| Compound | Space group | Case | Method | Remark | IP [eV] |
|---|---|---|---|---|---|
| ClHfSe2Tl | P21/m | (100)-oriented surface, t_film = 8.2 Å | N12 | - | 5.18 |
| Al2As4Ba2Mg | C2/m | (010)-oriented surface, t_film = 4.0 Å | LDA | - | 3.78 |
| AsGa4InP4 | Cm | (010)-oriented surface, t_film = 7.9 Å | PBEsol | - | 5.27 |
| FeF2 | C2/m | (110) surface, 12.0 Å film | r²SCAN | not the ground state | 4.24 |
| Br4Cl2TeTl2 | C2/m | (001)-oriented surface, t_film = 12.1 Å | r²SCAN | - | 6.54 |
| LiP | P21/c | (010)-oriented surface, t_film = 4.9 Å | PBEsol | - | 4.37 |
| CuPt-ordered Ga2PAs | R3m | (11-20) surface, 7.8 Å film | PBEsol | - | 5.15 |
| AsNaTe2Zr2 | R-3m | (11-20)-oriented surface, t_film = 4.0 Å | HSE06 | doubtful: this k-mesh is coarse for a metal | 4.29 |
| InGeS3 | - | Te substituting for S in a sheet, 16.7% Te | WC | doubtful | 5.98 |
| stannite-type CdCu2SiTe4 | - | (100)-oriented surface, t_film = 15.2 Å | HSE06 | - | 5.76 |
| Ga4O8Si | C2/m | (001)-oriented surface, t_film = 7.5 Å | r²SCAN+D3(BJ) | - | 6.93 |
| LaO3 | Cmcm | (001)-oriented surface, t_film = 8.3 Å | r²SCAN | - | 4.45 |